DFT results

GGA-PBEsol run on PbLu2Se4 [P2/m] finished: mean linear thermal expansion at 300 K in the full quasi-harmonic approximation by PBEsol = 14.5 10⁻⁶/K, share of the positive part of the expansion at 300 K that modes with a negative Grüneisen parameter cancel, by PBEsol = 0.0 %
PBEsol, fully quasi-harmonic run on Al₇Ni₃ [Im3̄m] finished: mean linear thermal expansion at 300 K in the full quasi-harmonic approximation by PBEsol = 11.1 10⁻⁶/K
PBEsol, fully quasi-harmonic run on wolframite-type NbGaO₄ finished: mean linear thermal expansion at 300 K in the full quasi-harmonic approximation by PBEsol = 5.8 10⁻⁶/K
GGA-PBEsol run on Rh₈Ni₁₂V₃B₆ [Fm3̄m] finished: mean linear thermal expansion at 300 K in the full quasi-harmonic approximation by PBEsol = 8.1 10⁻⁶/K, share of the other modes' expansion at 300 K that stiffening modes cancel, by PBEsol = 0.0 %
GGA-PBEsol run on Al₈Ni₄Zr [I4/mmm] finished: mean linear thermal expansion at 300 K in the full quasi-harmonic approximation by PBEsol = 11.7 10⁻⁶/K, share of the other modes' expansion at 300 K that stiffening modes cancel, by PBEsol = 0.0 %
GGA-PBEsol run on Rh₄FeSc₂SiB₂ [P4/mbm] finished: mean linear thermal expansion at 300 K in the full quasi-harmonic approximation by PBEsol = 8.6 10⁻⁶/K, share of the other modes' expansion at 300 K that stiffening modes cancel, by PBEsol = 0.0 %
PBEsol, fully quasi-harmonic run on Rh₃BaO₆ [Cmcm] finished: mean linear thermal expansion at 300 K in the full quasi-harmonic approximation by PBEsol = 6.1 10⁻⁶/K
GGA-PBEsol run on Rh₂Sb [Fm3̄m] finished: mean linear thermal expansion at 300 K in the full quasi-harmonic approximation by PBEsol = 7.8 10⁻⁶/K, share of the other modes' expansion at 300 K that stiffening modes cancel, by PBEsol = 0.0 %
GGA-PBEsol run on Bi₂Ba₄O [I4mm] finished: mean linear thermal expansion at 300 K in the full quasi-harmonic approximation by PBEsol = 15.4 10⁻⁶/K, share of the positive part of the expansion at 300 K that modes with a negative Grüneisen parameter cancel, by PBEsol = 3 %
PBEsol, fully quasi-harmonic run on rock-salt RbCl [Fm-3m] finished: mean linear thermal expansion at 300 K in the full quasi-harmonic approximation by PBEsol = 53.4 10⁻⁶/K [experiment: linear thermal expansion coefficient = 36 10⁻⁶/K (NaCl type)]
GGA-PBEsol run on La2Pt3Ge5 [Ibam] finished: mean linear thermal expansion at 300 K in the full quasi-harmonic approximation by PBEsol = 13.5 10⁻⁶/K, share of the positive part of the expansion at 300 K that modes with a negative Grüneisen parameter cancel, by PBEsol = 0.0 %
PBEsol, fully quasi-harmonic run on Tc₄Cu₃AcO₁₂ [Im3̄] finished: mean linear thermal expansion at 300 K in the full quasi-harmonic approximation by PBEsol = 8.1 10⁻⁶/K